{"compound": "Sn6CuAu3Pd2", "space_group": "C2/m", "method": "r2SCAN meta-GGA", "D(E) averaged from about 0.4 eV below to about 0.4 eV above EF [states/eV per atom]": 0.338}
{"compound": "Mg3SSe2", "space_group": "Immm", "system": "(100) slab, thickness t = 3.8 Å", "method": "HSEsol", "EA [eV]": 3.19}
{"compound": "NiBa2B2O6", "space_group": "C2/m", "system": "(010) slab, thickness t = 7.9 Å", "method": "AM05", "magnetic moment [Bohr magnetons per atom]": 0.18}
{"compound": "AgIn", "space_group": "P21/m", "system": "(100) surface, 6.5 Å film", "method": "HISS", "remark": "doubtful: it includes the strain energy of another functional's geometry", "specific surface energy [J m⁻²]": 0.59}
{"compound": "trirutile Bi2MgO6", "system": "(001) slab, thickness t = 14.7 Å", "method": "HISS+SOC", "ionization potential [eV]": 8.61}
{"compound": "Na9Ag3Sb4O16", "space_group": "P2", "method": "HISS", "electron band mass [m_e]": 0.40}
{"compound": "Sc2AsPO6", "space_group": "R3m", "method": "r2SCAN meta-GGA", "formation enthalpy [eV/atom]": -2.68}
{"compound": "Ti2CO", "space_group": "P4/mmm", "method": "HSE06 hybrid DFT", "remark": "doubtful: it includes the strain energy of another functional's geometry", "enthalpy of mixing ΔH_mix from the Fm-3m end members TiC and TiO [meV atom⁻¹]": -132.9}